Calculated properties

We ran r2SCAN-D4/SMD//B3LYP-D4 with 12 explicit outer waters on the equilibrium between [Bi(H2O)8]³⁺ + C10H12N2O8⁴⁻ and [Bi(C10H12N2O8)(H2O)2]⁻ + 6 H2O in water (ligand, in any protonation state: ethylenediaminetetraacetate) (remark: the same calculation in ωB97M-V/SMD missed its lab check; the method's mean absolute error on like measurements is 2.9 log units) and found that its log10 of the binding constant at 25 °C is 40.8.

We ran r2SCAN on a Ga atom (bonded to 4 O; 3.98 Å from the defect) at an O vacancy holding one H (charge +1; as H on metal; the missing O was bonded to 1 In and 2 Ga; nearest metals Ga at 1.8 Å, Ga at 1.9 Å, In at 2.4 Å, Ga at 3.2 Å and Ga at 3.5 Å) in non-crystalline In–Ga–Zn oxide with [In]:[Ga]:[Zn] = 1:4:1 (remark: not checked against measurements; a learned potential made the glass; without the cell's charged background, about 0.2 eV higher per unit of positive charge; with the core hole its sign may differ) and found that its initial-state Ga 1s binding-energy shift (relative to its element's mean in the defect-free film) is 0.01 eV and its initial-state Ga 1s binding-energy shift (relative to the same atom without the defect) is 0.02 eV.

When N_O–V_Ga in beta-Ga2O3 (on the Ga site with 4 O neighbours at a mean 1.84 Å and the O site with 3 Ga neighbours at a mean 1.87 Å, net spin 1 μB at charge +1 and 2 μB at charge 0, in a metastable form at charge +1) is calculated with DD-r2SCAN (remark: it has rearranged away from the named sites; the same atoms are lower as another defect; one charge is never the lowest (negative U); such values missed their lab check), the relaxation energy (charge +1, from the geometry of charge 0) is 2.41 eV.

We ran r2SCAN on InGaZnO4:W (R3m) at a doping concentration of 7.7×10²⁰ cm⁻³ (6.25% of Zn replaced) (crystal with Ga and Zn in separate layers, periodic array of neutral dopants, at the undoped r2SCAN lattice, site symmetry 3m, no spin-orbit coupling) (remark: not checked against measurements) and found that its mean energy of the lowest majority-spin W d level in the conduction band (above the valence band edge) is 2.24 eV, its bottom of the lowest majority-spin W d level in the conduction band (above the valence band edge) is 2.22 eV, its top of the lowest majority-spin W d level in the conduction band (above the valence band edge) is 2.24 eV, its filling of the lowest majority-spin W d level in the conduction band is 100 % and its share on W of the lowest majority-spin W d level in the conduction band is 70 %.

When Ti(OiPr)4 adsorbed on hydroxylated rutile SnO2(110), with 4.7 terminal OH and 4.7 bridging OH per nm² (coverage 0.58 per nm², intact) is calculated with r2SCAN+rVV10 (remark: at best metastable, as a reacted form is lower in r2SCAN+rVV10), the deformation energy of the surface is 0.69 eV, the deformation energy of the adsorbate is 0.57 eV, the interaction energy of the deformed adsorbate and surface is -2.82 eV and the nonlocal dispersion term of the adsorption energy is -0.84 eV.

When In_C in C (No. 227) (net spin 2 μB at charge +1 and 1 μB at charge 0) is calculated with DD-r2SCAN, the mass-weighted displacement ΔQ between the charge states (+1/0) is 0.55 amu^½ Å and the largest displacement of an atom between the charge states (+1/0) is 0.04 Å.

We ran rev-vdW-DF2 on the reaction Mo(acac)3* → Mo(acac)2* + acac* on Mo(110) precovered with 4.6 CH3 per nm² (1.75 nm² cell, acac: acetylacetonate) and found that its Mo-O distance in the transition state (breaking bond) is 2.88 Å, its magnitude of the transition state's imaginary frequency (rigid slab) is 127 cm-1, its net Bader charge on the adsorbate in the transition state is -2.75 e and its zero-point correction to the forward barrier is -0.05 eV.

When the pre-reaction complex of the gas-phase protolysis InCl3 + CH3C(O)OH → In(CH3C(O)O)Cl2 + HCl (singlet) is calculated with ωB97X-D3(BJ), the H-Cl distance (bond that the reaction forms) is 2.08 Å and the H-Cl Mayer bond order (bond that the reaction forms) is 0.16.

When K on Zn's site in wurtzite ZnO (P63mc) (charge 0, spin 1/2, about Cs symmetry, nucleus: K with 5 O at 2.39 to 3.16 Å, part of the defect, 2.39 Å from the atom with the most spin) is calculated with HSE06 (remark: the isotropic part lacks core polarization), the principal ³⁹K hyperfine value (smallest in size) is 1.36 MHz, the principal ³⁹K hyperfine value (middle in size) is 1.36 MHz and the principal ³⁹K hyperfine value (largest in size) is 14.4 MHz.

When the band of the antisymmetric stretch of H bonded to B and Ge (mixed with the symmetric stretch of H bonded to B and Ge; one mode per cell) at the reacting site after the step B2H6(g) → BH3* + BH3(g) (at the two atoms of one dimer (bare Ge and bare Ge)) on otherwise H-covered Ge(001)-2×1 (2.6 nm² cell) is calculated with r2SCAN+rVV10 (remark: not checked against measurements; the product may have lower forms), the infrared intensity (per cell, field normal to the surface) is 15 km/mol.

When the reaction O-Sn(NMe2)3* + N2H4 → O-Sn(NMe2)2(NHNH2)* + HNMe2 (co-reactant's ligand exchange; following O-H* + Sn(NMe2)4 → O-Sn(NMe2)3* + HNMe2; the grafted Sn is bonded to one O of the surface) on low-cristobalite SiO2(101) carrying 4.9 single (Q³) SiOH groups per 100 Å² (1.63 nm² cell) is calculated with r2SCAN+rVV10, the length of the new Sn-N bond in the product is 2.08 Å and the length of the new H-O bond in the product is 0.99 Å.

We ran HSE06 on r2SCAN+rVV10 geometries on a freestanding HfO2 membrane with (100) faces and 6 cation layers, derived from the antipolar orthorhombic Pbca polymorph (indexed on a 10.0 × 5.2 × 5.0 Å cell, with 1 × (3 O replaced by 2 N) on each face per 26 Å² cell) (remark: not checked against measurements; the bare film is only metastable) and found that its energy change from the bare film (per 3 O replaced by 2 N, taking up NH3 and giving off H2O, negative if favorable) is 4.548 eV and its change in ionisation energy from the bare film (from the bulk band edge, mean of both faces) is -0.32 eV.

When the etch step *InCl + HCl(g) → *InCl-Cl + H (on 1 As), where Cl is shared with In (HCl splitting its H-Cl bond; once the site has reacted with 1 HCl) on clean InAs(110) (1.57 nm² cell) is calculated with HSE06-D3(BJ)//r2SCAN+rVV10 (remark: not checked against measurements), the adsorption energy before reaction (negative if bound) is -0.72 eV and the reaction energy (from the separated reactants to the product) is -0.33 eV.

When the gas-phase ligand-exchange reaction Ti(CH3)Cl3 + SiH3N(CH3)2 → Ti(N(CH3)2)Cl3 + SiH3CH3 is calculated with transition-state theory with Eckart tunneling on ωB97M-V//ωB97X-D3(BJ) (remark: not checked against measurements), the log10 of the reaction probability per collision (100 °C, high-pressure limit) is -17.8, the log10 of the reaction probability per collision (200 °C, high-pressure limit) is -15.8, the log10 of the reaction probability per collision (300 °C, high-pressure limit) is -14.4 and the log10 of the reaction probability per collision (400 °C, high-pressure limit) is -13.4.

We ran transition-state theory with Eckart tunneling on PBE0-D3(BJ)//ωB97X-D3(BJ) on the homogeneous gas-phase protolytic reaction between Zr(CH3O)Cl3 and CH3OH producing Zr(CH3O)2Cl2 and HCl (remark: the same calculation in ωB97M-V missed its lab check on rates) and found that its log10 of the rate constant in cm³ molecule⁻¹ s⁻¹ (100 °C, high-pressure limit) is -15.1, its log10 of the rate constant in cm³ molecule⁻¹ s⁻¹ (200 °C, high-pressure limit) is -14.9, its log10 of the rate constant in cm³ molecule⁻¹ s⁻¹ (300 °C, high-pressure limit) is -14.7 and its log10 of the rate constant in cm³ molecule⁻¹ s⁻¹ (400 °C, high-pressure limit) is -14.5.

When Cl trapped at a vacancy in Fe (No. 229) (ferromagnetic, Cl next to 14 Fe, including the vacancy's formation, Cl taken from HCl with release of H2) is calculated with r2SCAN on rescaled RPBE geometries (remark: not checked against measurements; this functional tends to overestimate metals' moments), the solution energy (without zero-point energy) is 2.54 eV and the solution energy (with zero-point energy from RPBE) is 2.50 eV.

When W diffusion via vacancies in TaB2 (No. 191) (on Ta's site, paired with a vacancy of Ta) is calculated with r2SCAN (remark: not checked against measurements; the ideal crystal is unstable in this method; activation energies built on it missed their lab check), the migration barrier (within the (001) plane) is 5.69 eV, the upper bound on the migration barrier (in all three dimensions) is 8.17 eV and the top of the highest hop in which the guest moves (above the lowest guest-vacancy pair) is 5.13 eV.

When a Ga atom (neighbours O at 1.82, 1.87 and 1.90 Å; H at 1.65 Å; nearest metal In at 3.23 Å; 1.65 Å from the defect) at an O vacancy holding two H (charge +2; as one H on metal and a hydroxyl; the missing O was bonded to 2 In, 1 Ga and 1 Zn; nearest metals Zn at 1.8 Å, Ga at 1.9 Å, In at 2.8 Å, In at 2.8 Å and In at 3.2 Å) in non-crystalline In–Ga–Zn oxide with [In]:[Ga]:[Zn] = 3:2:1 is calculated with HSE06 on r2SCAN geometries (remark: such values missed their lab check; a learned potential made the glass), the quadrupole coupling C_Q of ⁷¹Ga is -17.1 MHz and the field-gradient asymmetry η is 0.22.

When oxygen diffusion in the Cu lattice is calculated with RPBE+D4 (remark: the same calculation in r2SCAN missed its lab check), the migration barrier of the interstitial O is 0.58 eV.

When one H2O molecule in a-GeSe2 (at one cell's lowest site, centred 2.52 Å from the nearest atom of the undisturbed glass, closest contact O to Ge 1.98 Å, at rest) is calculated with r2SCAN+rVV10 (remark: a learned potential made the glass; bonds of the glass change), the harmonic wavenumber of the guest with the glass held still (highest mode) is 3120 cm-1, the harmonic wavenumber of the guest with the glass held still (2nd highest mode) is 2900 cm-1, the harmonic wavenumber of the guest with the glass held still (3rd highest mode) is 1490 cm-1, the harmonic wavenumber of the guest with the glass held still (4th highest mode) is 910 cm-1, the harmonic wavenumber of the guest with the glass held still (5th highest mode) is 820 cm-1 and the harmonic wavenumber of the guest with the glass held still (6th highest mode) is 500 cm-1.

We ran PBEsol on the band of the Si-H stretch of SiH bonded to three Si (one mode per cell) at the reacting site after the step AsH3(g) → AsH2* + H* (at the two atoms of one dimer (bare Si and bare Si)) on clean (001) surface of Si0.75Ge0.25, 2×1-reconstructed (2.4 nm² cell) (remark: the product may have lower forms) and found that its mean length of the stretching bonds is 1.506 Å.

When polar o-Hf0.5Zr0.5O2 with 3.12% of the cations replaced by Sr and 1.56% of the O sites left vacant as compensation (clamped to the polar phase's (111) plane at +1% biaxial strain, in its own lowest orientation, one quasi-random Zr16Hf15SrO63 cell) is calculated with r2SCAN+rVV10, the volume per cation site is 34.15 Å³ and the mean in-plane stress (positive if tensile) is 3.4 GPa.

When the vapor-phase conversion of GeCl4 and Ga(CH3)3 into GeCl3CH3 and Ga(CH3)2Cl by exchange of ligands is calculated with r2SCAN-D4//ωB97X-D3(BJ) (remark: not checked against measurements), the reaction enthalpy at 298 K is -102.5 kJ/mol.

We ran r2SCAN+rVV10 on Ca/Ti co-substituted wurtzite Al0.75Sc0.25N with cation-site fractions of 8.33% Ca and 8.33% Ti (stress-free, one quasi-random Al28Sc12Ti4Ca4N48 cell, uniform polarization reversal through the layered hexagonal structure) and found that its volume per cation site (at the transition state) is 22.67 Å³, its c/a ratio (at the transition state) is 1.282 and its calculated band gap (at the transition state) is 1.44 eV.

We ran optB88-vdW//rev-vdW-DF2 on the reaction Rh(CH2CHCH2)(CO)2* + O* → Rh(CO)2* + CH2CH(CH2)O* on Rh(100) (remark: this method puts whole depositions too far uphill) and found that its reaction energy (each species adsorbed separately) is 0.16 eV.

When C-doped InAlP2 (P-4m2, 1.4×10²¹ cm⁻³, 12.5% of Al sites substituted) (ordered alloy, periodic array of neutral dopants, at the undoped r2SCAN lattice, site symmetry m, no spin-orbit coupling) is calculated with LAK on r2SCAN geometries (remark: not checked against measurements; another form is close in energy, and other methods may prefer it; the valence band edge is ill-defined), the shift on doping of the lowest level into which the valence band edge splits (majority spin) is -0.184 eV, the spectral weight of the lowest level into which the valence band edge splits (majority spin) is 8 %, the shift on doping of the second-lowest level into which the valence band edge splits (majority spin) is 0.031 eV, the spectral weight of the second-lowest level into which the valence band edge splits (majority spin) is 45 %, the shift on doping of the third-lowest level into which the valence band edge splits (majority spin) is 0.223 eV and the spectral weight of the third-lowest level into which the valence band edge splits (majority spin) is 12 %.

When Sr_Sc in cubic Sc2O3 (on the 8a site with 6 O neighbours at a mean 2.12 Å, with the pure elements as reservoirs) is calculated with HSE06 (remark: a lower state may be missing; a hybrid suits this metal reservoir poorly; not checked against measurements), the formation energy with Fermi level in mid gap is 3.92 eV, the most stable charge with Fermi level in mid gap is -1 e and the formation energy with Fermi level at valence band top (charge -1) is 6.78 eV.

We ran HSE06 on r2SCAN geometries on an O atom (bonded to 1 In and 2 Ga; 3.79 Å from the defect) at interstitial H (charge +1; as a hydroxyl; nearest metals Ga at 2.4 Å, Ga at 2.6 Å, Ga at 2.8 Å, In at 3.1 Å and Zn at 3.1 Å) in non-crystalline In–Ga–Zn oxide with [In]:[Ga]:[Zn] = 2:1:1 (remark: such values missed their lab check; a learned potential made the glass) and found that its quadrupole coupling C_Q of ¹⁷O is 6.24 MHz.

When a shorted capacitor of tetragonal (P4mm) PbZr0.5Ti0.5O3 (001) between Pd(001) electrodes (17 cation planes thick, ending in PbO, ordered alloy, fcc Pd strained to fit the film, single domain) is calculated with TASK on r2SCAN+rVV10 geometries (remark: not checked against measurements; an interface reacted), the out-of-plane electric field in the film (negative if it opposes the polarization) is 0.7 MV/cm.

When an O atom (bonded to 3 Ga; 2.58 Å from the defect) at an O vacancy holding one H (charge -1; as H on metal; the missing O was bonded to 1 In and 2 Ga; nearest metals Ga at 1.3 Å, Ga at 1.8 Å, In at 2.4 Å, Ga at 3.1 Å and Ga at 3.6 Å) in amorphous ternary oxide containing indium and gallium in a mole ratio of 1 to 5 is calculated with HSE06 on r2SCAN geometries (remark: such values missed their lab check; a learned potential made the glass; the structure isn't a minimum in HSE06; it may ionize in a larger cell; metals trap two of the electrons, and in HSE06 such forms are almost never as stable as charge +1), the quadrupole coupling C_Q of ¹⁷O is 4.75 MHz.

When the reaction Ga* + F* + iPrOH(g) → Ga(OiPr)* + HF(g) at a top Ga atom (originally bonded to 5 F) on GaF3(01-12) at its fivefold site (2.01 nm² cell) is calculated with ωB97M-V//r2SCAN+rVV10 (remark: not checked against measurements), the reaction energy of the ligand's uptake is -0.36 eV.

We ran HSE06 on r2SCAN+rVV10 geometries on non-polar orthorhombic (Pbcn) HfO2 with Al on 6.25% of the cation sites and V on 6.25% of the cation sites (stress-free, one quasi-random Hf28Al2V2O64 cell) (remark: not checked against measurements) and found that its calculated band gap (counting any defect levels) is 3.49 eV.